First-principles data

At the DFT (PBEsol) level, a neutral Mg-on-Rh antisite (14-fold site) in MgZr3Rh4 (space group R-3m) (32-atom cell, from the pure elements) shows an E<sub>f</sub> of 1.65 eV.
At the AM05 level, neutral antisite La on the Sr sublattice (La<sub>Sr</sub>) in SrLaTi<sub>2</sub>O<sub>6</sub> (space group I-42m) (40-site supercell, all Δμ = 0 relative to the elemental phases) (remark: doubtful: it includes the strain energy of another functional's geometry) shows an E<sub>f</sub> of -0.06 eV.